Calculated properties

Calculations on AgGa$_{3}$Mg$_{2}$ in Pmm2, no. 25 with r2SCAN yield an ε′(633 nm) of -26 and an optical dielectric constant (imaginary part, 633 nm) of 36.

With r²SCAN+rVV10, we obtain for MnPdTe6 in R-3 a formation enthalpy of -0.16 eV atom⁻¹.

Calculations on B$_{5}$Eu$_{2}$Os$_{3}$ in C2, no. 5 with r²SCAN+U yield a site-averaged Eu spin moment (incl. induced contributions) of 7.07 μB.

Calculations on Mg3In4Sn in C2/m with r2SCAN yield a mean Mg Bader volume of 8.3 Å³, a mean In Bader volume of 34.8 Å³ and a mean Sn Bader volume of 37.5 Å³.